Q: What does PET-MAD-S 1.6 (machine-learned potential) give for a (11-20)-oriented AgAl surface (R-3m, No. 166) (13.3 Å film)?
A: The surface energy is 1.1 J/m².

Q: What does PBEsol give for Mo substituting for W in NbWC (P3m1) (1 in 9)?
A: The density of states within about 0.4 eV of the Fermi level is 0.378 states/eV per atom.

Q: What does LDA give for a (110)-oriented slab of GaSb (about 9 Å thick, with P for the outermost Sb)?
A: The electron affinity is 4.7 eV.

Q: What does LDA give for a (110)-oriented fluorite-type CoSi2 surface (9.4 Å film)?
A: The work function is 5.1 eV.
In experiments on CoSi2 (Fm-3m), the work function is 4.55 eV (polycrystal).

Q: What does PBEsol give for a neutral Ru vacancy in LaRu2Si2 (I4/mmm) (25-atom cell)?
A: The mean outward shift of the defect site's first shell of neighbours is -0.116 Å and the largest shift of a host atom is 0.131 Å.

Q: What does vdW-DF-cx give for a sheet of SnBiSbSe4 (R3m) (2 layers) (remark: doubtful)?
A: The ionization potential is 5.5 eV.

Q: What does MACE-MPA-0 (machine-learned potential) give for a neutral Se vacancy in Sn2S3Se (P3m1) (under +1% of biaxial strain in the (0001) plane, 24-atom cell, from the pure elements) (remark: doubtful: it includes the strain energy of another functional's geometry)?
A: The formation energy is 1.2 eV.

Task: estimate the PET-OMat-S (machine-learned potential) result for Sr2PtAgAs2 (P-6m2, No. 187) (remark: without LO-TO splitting).
Answer: highest zone-center phonon frequency 192 cm⁻¹

Q: What does PBE give for a (11-20)-oriented ordered In0.5Ga0.5As surface (R3m, No. 160) (8.4 Å film)?
A: The mean distance to the nearest neighbour is 2.539 Å, the distance between the film's outermost nuclei is 7.224 Å and the shortest distance between two atoms is 2.459 Å.

Q: What does r2SCAN+D3(BJ) give for a (101)-oriented ZrO2 surface (P42/nmc, No. 137) (14.7 Å film)?
A: The ionization potential is 7.1 eV.

Q: What does PET-OMat-S+D3(BJ) (machine-learned potential) give for Ga3PAsSb (Imm2, No. 44) (remark: without LO-TO splitting)?
A: The highest zone-center phonon frequency is 329 cm⁻¹.

Task: estimate the PBEsol result for ordered PbSe0.5Te0.5 (R-3m, No. 166).
Answer: hole mass (harmonic mean over directions) 0.103 m_e

Task: estimate the MACE-MPA-0+D3(BJ) (machine-learned potential) result for a neutral Li-on-Nb antisite in Li2NbSbO6 (R3) (40-atom cell, from the pure elements).
Answer: formation energy 10.6 eV

Q: What does MACE-MPA-0 (machine-learned potential) give for a neutral Mo antisite on the Cu site in WMoCuAl5 (P4/mmm, No. 123) (32-atom cell, from the pure elements)?
A: The formation energy is 0.6 eV.

Task: estimate the LDA result for Zr substituting for Hf in C15 HfZn2 (Fd-3m) (1 in 8) (remark: doubtful).
Answer: density of states within about 0.4 eV of the Fermi level 0.915 states/eV per atom

Q: What does HSE06@PBE give for an isolated sheet of W2MoS4Se2?
A: The computed band gap is 2.1 eV.

Task: estimate the r2SCAN+D3(BJ) result for a neutral O vacancy (site 2 of 3) in PdNb2O3S3 (Cm) (27-atom cell, from the pure elements).
Answer: formation energy 3.1 eV

Q: What does PBE give for Co2SbAsS2 (P21)?
A: The shortest distance between two atoms is 2.263 Å.

Q: What does LDA give for an isolated sheet of AgBiOCl2 (Cmcm, No. 63) (1 layer)?
A: The cleavage energy is 1.2 J/m².

Task: estimate the PBE result for a (10-10)-oriented Li3YBi2 surface (P-3m1, No. 164) (16.1 Å film).
Answer: work function 3.6 eV

Task: estimate the PET-MAD-S 1.6+D3(BJ) (machine-learned potential) result for Cd2ZnTe3 (C2, No. 5).
Answer: shear modulus (Hill average) 15.87 GPa, Young's modulus (Hill average) 42.36 GPa, Poisson's ratio (Hill average) 0.335, longitudinal speed of sound in a polycrystal 3.322 km/s, transverse speed of sound in a polycrystal 1.655 km/s and elastic Debye temperature 173.9 K

Q: What does PBE give for a (100)-oriented D023 HfAl3 surface (4.0 Å film)?
A: The surface energy is 1.7 J/m².

Q: What does SCAN give for a neutral Ge vacancy defect in CaAl2CGe (P3m1, No. 156) (30-atom cell, from the pure elements) (remark: doubtful: it includes the strain energy of another functional's geometry)?
A: The formation energy is 1.6 eV.

Task: estimate the BLYP result for Mn3BiO8 (R-3m, No. 166).
Answer: largest spin moment on one atom 2.567 μB

Task: estimate the r2SCAN result for the (100) surface of ZrTiO4 (Pmn21) (5.8 Å film).
Answer: electron affinity 3.3 eV

Q: What does PBEsol give for a (11-20)-oriented Ti3AlN4 surface (P3m1, No. 156) (4.8 Å film)?
A: The mean distance to the nearest neighbour is 1.881 Å, the distance between the film's outermost nuclei is 3.369 Å and the shortest distance between two atoms is 1.809 Å.

Q: What does PBEsol give for MgZr (R-3m, No. 166)?
A: The density of states within about 0.2 eV of the Fermi level is 0.572 states/eV per atom and the mean Fermi velocity is 4.313 10⁵ m/s.

Q: What does PBE+D3(BJ) give for a (100)-oriented ordered Ge0.5Si0.5O2 surface (Pmn21, No. 31) (4.1 Å film)?
A: The ionization potential is 7.1 eV.

Task: estimate the PBE result for the (001) surface of ramsdellite MnO2 (Pnma) (9.2 Å film) (remark: not the ground state; doubtful: it includes the strain energy of another functional's geometry).
Answer: surface energy 0.6 J/m²

Task: estimate the PBE0@PBE result for a (010)-oriented Al2GaP2As surface (Imm2, No. 44) (7.9 Å film).
Answer: ionization potential 6.2 eV

Q: What does MACE-MPA-0 (machine-learned potential) give for La4Hf3O12 (R-3)?
A: The bulk modulus is 146 GPa.

Q: What does LDA give for alpha-YC2?
A: The density of states within about 0.2 eV of the Fermi level is 0.258 states/eV per atom and the mean Fermi velocity is 9.374 10⁵ m/s.